Calculated properties

Calculations on Y on Hf's site next to Zr on Hf's site in monoclinic HfO2 (P21/c) (charge +1, spin 1, about C1 symmetry, nucleus: O with 2 Hf at 2.15 to 2.17 Å and 1 Y at 2.37 Å, with the most spin) with HSE06 yield a smallest-magnitude principal value of the ¹⁷O hyperfine tensor of 37.5 MHz, an intermediate-magnitude principal value of the ¹⁷O hyperfine tensor of 38.1 MHz, a principal component of A(¹⁷O) with the largest absolute value of -142 MHz and a core spin-polarisation contribution to A$_{iso}$(¹⁷O) of 50.9 MHz.
Calculations on an In atom (bonded to 4 O; 3.36 Å from the defect) at an O vacancy (charge 0; the missing O was bonded to 2 In, 1 Ga and 1 Zn; nearest metals In at 1.7 Å, Ga at 1.8 Å, Zn at 2.2 Å, In at 2.4 Å and In at 3.4 Å) in amorphous oxide with a metal composition of In:Ga:Zn = 3:2:1 with LAK on r²SCAN geometries (remark: such values missed their lab check, which had only other elements; a learned potential made the glass; the sign means little, as η is near 1) yield a C_Q(¹¹⁵In) of -233 MHz.
With rev-vdW-DF2, we obtain for an ordered monolayer of the phosphonic acid C12H11O3P (R-PO(OH)2 → RPO3H* + ½ H2, R = biphenyl-4-yl) on bare Co(0001) (3.17 molecules per nm², 1 per cell) (remark: not checked against measurements; uncertain by about 0.2 μB) a change in the ferromagnetic slab's spin magnetic moment on monolayer formation of 0.1 μB per molecule.
Calculations on Y_Mo in free-standing monolayer 2H-MoSe$_2$ with dielectric-dependent range-separated hybrid r²SCAN (remark: a charge is only barely stable; such values missed their lab check) yield a donor level (+/0) above E$_v$ of 0.15 eV, a donor level (+/0) below E$_c$ of 2.29 eV and an ε(+1/0) − E$_{vac}$ of -5.84 eV.